Calculated properties

rVV10 predicts that orthorhombic Cu2SiO3 (space group Cmc21) (ε_biax = -0.8% in the (100) plane) has a lattice parameter a of 9.479 Å, a b-axis lattice constant of 6.348 Å, a unit-cell edge length c of 5.278 Å, a crystallographic density Dx of 4.249 g/cm3, a mean nearest-neighbor separation of 1.722 Å and a shortest Cu nearest-neighbour distance of 1.887 Å.

DFT (PBEsol) gives BaAl2GaSi (space group I4mm) a lattice parameter a of 4.452 Å, a unit-cell edge length c of 10.73 Å, a crystallographic density Dx of 4.516 g/cm3 and a mean nearest-neighbor separation of 2.768 Å.

r2SCAN meta-GGA predicts that rhombohedral Bi2Pt2Pd (space group R-3m) (ε_biax = +1% in the (0001) plane) has a lattice parameter a of 4.241 Å, a unit-cell edge length c of 20.77 Å, a crystallographic density Dx of 14.09 g/cm3, a mean nearest-neighbor separation of 2.765 Å, a shortest Bi nearest-neighbour distance of 2.752 Å and a longest Bi bond length in the first coordination shell of 2.903 Å.

r2SCAN meta-GGA gives rhombohedral Ga5In3P2As6 (space group R3m) (under 1 GPa) a lattice parameter a of 4.063 Å, a unit-cell edge length c of 80.11 Å, a crystallographic density Dx of 5.238 g/cm3, a mean nearest-neighbor separation of 2.460 Å, a shortest P nearest-neighbour distance of 2.359 Å and a longest P bond length in the first coordination shell of 2.543 Å.